tin selenide SnSe, freestanding sheet, +1.5% biaxial strain in its plane by HSE06@PBE => calculated VBM–CBM gap 1.29 eV
Mg2ZnO3 (I4/mmm), +1.5% shear strain between [001] and [110] by DFT (PBEsol) => calculated VBM–CBM gap 2.33 eV
copper indium scandium oxide Cu2InScO4 (P-3m1) by GW (G₀W₀@PBE) => calculated VBM–CBM gap 1.79 eV
Y4HfZrO10 (Amm2), +2.25% biaxial strain in the (100) plane by HSE06@PBE => calculated VBM–CBM gap 5.70 eV
RhIrO4 (Cmmm), +1.12% shear strain between [100] and [001] by DFT (r2SCAN) => calculated VBM–CBM gap 0.00 eV
Mn2ReCSn (P4/mmm) by PW91 => calculated VBM–CBM gap 0.00 eV
Mn-Fe-Pd compound MnFePd6 (Fm-3m), +3% biaxial strain in the (001) plane, other dimensions held by DFT (PBE) => calculated VBM–CBM gap 0.00 eV
As1 Ca1 Hg1 I1 (Pmm2) by MS2 => calculated VBM–CBM gap 1.48 eV
zirconium nickel silicide ZrNiSi2 (Pmn21) by DFT (PBEsol) => calculated VBM–CBM gap 0.00 eV
copper sulfide CuS (P42/mmc), -3% uniaxial strain along [110] by PW91 => calculated VBM–CBM gap 0.00 eV
lithium copper phosphide Li2CuP (Fm-3m) by WC => calculated VBM–CBM gap 0.00 eV
Fe4GeSi3 (R3) by DFT (PBE) (remark: doubtful: the gap is so narrow that the bands may be crossed or inverted) => calculated VBM–CBM gap 0.11 eV
barium strontium titanium oxide BaSrTi2O6 (P4/mmm), +2% uniaxial strain along [110] by DFT (PBEsol) => calculated VBM–CBM gap 1.63 eV; vs expt.: Ba0.5Sr0.5TiO3 (alloy, Pm-3m): optical gap = 3.2 eV (film, spin-coated at 8000 rpm on Si(100), annealed 850 C, reflectance Tauc plot)
Co3NiSi8 (C2/m), +1.5% biaxial strain in the (100) plane by DFT (PBE) => calculated VBM–CBM gap 0.00 eV
mercury zinc telluride HgZn3Te4 (Amm2), -2% uniaxial strain along [010] by HSE06@PBE => calculated VBM–CBM gap 1.47 eV
O4 Si1 Sn1 (P-421m) by PBE0@PBE => calculated VBM–CBM gap 4.65 eV